Within HSE06@PBE, a (100)-oriented surface of t-zirconium dioxide (d$_{slab}$ = 7.1 Å) is found to have a calculated lowest direct bandgap of 5.344 eV. Experiment gives ZrO2 (tetragonal, P42/nmc) a smallest direct gap of 5.87 eV (film, nanostructure, 5 nm layers in Al2O3 nanolaminate, Al2O3 absorption subtracted, optical transmission and reflection).
Within GGA-PBE, a two-dimensional crystal of Si$_{5}$GeAs$_{3}$P$_{3}$ is found to have an E$_{form}$ of -0.10 eV per atom.
Within GGA-PBE, orthorhombic W$_{2}$GeSi$_{3}$ [Amm2] is found to have an E$_{form}$ of -0.21 eV per atom.
Within r²SCAN, the (11-20) surface of SnGeSeTe [R3m] (8.4 Å film) is found to have a nearest-neighbor distance averaged over all atoms of 2.692 Å, a slab thickness between the outermost nuclei of 6.330 Å and a separation of the closest pair of atoms of 2.630 Å.
A N$_{\mathrm{C}}$ center (site 2 of 3) in hexagonal SnC (tin carbide) [P6$_{3}$mc] (sublattice concentration 1/24) was studied in revPBE (remark: doubtful: the moment doesn't fit the electron count, so bands are partly filled on this k-mesh), where its cell spin magnetic moment equals 0.556 μ_B and its max. atomic spin moment m$_{s}$ equals 0.060 μ_B.
Within r²SCAN, the (010) surface of Pd3P [Pnma] (7.4 Å film) is found to have a D(E) averaged from about 0.2 eV below to about 0.2 eV above E$_{F}$ of 0.364 states/eV per atom.
orthorhombic Ca$_{2}$Cd$_{2}$SbAsI$_{2}$ [Fmm2] was studied in WC (remark: doubtful), where its hole eff. mass (directional harmonic avg.) equals 1.721 m_e.
Within LDA, rhombohedral In$_{2}$Ga$_{2}$AlAs$_{5}$ [R3m] is found to have a calculated energy of the lowest unoccupied state relative to the highest occupied state of 0.000 eV.
A neutral Ti vacancy (site 1 of 2) in ZrTi2H3 [Ama2] (24-atom cell) was studied in LDA, where its D(E) averaged from about 0.4 eV below to about 0.4 eV above E$_{F}$ equals 0.667 states/eV per atom.
Within GGA-PBEsol, Ti2GeO6 [C2] is found to have an average high-frequency dielectric constant of 3.429 and an isotropically averaged refractive index n(λ → ∞) of 1.852.
TiNbCN [P4/mmm] was studied in WC (remark: doubtful: it includes the strain energy of another functional's geometry), where its E$_{form}$ equals -1.35 eV per atom.
The (110) surface of β-Mg2P2O7 [C2/m] (15.0 Å film) was studied in GGA-PBE, where its E$_{vac}$ − E$_{CBM}$ equals 2.32 eV.